First-principles data

PBE gives TiTa8AlC6 [P-6m2] (-2% uniaxial strain along [11-20]) a uniaxial stress (tension positive) of -7.340 GPa.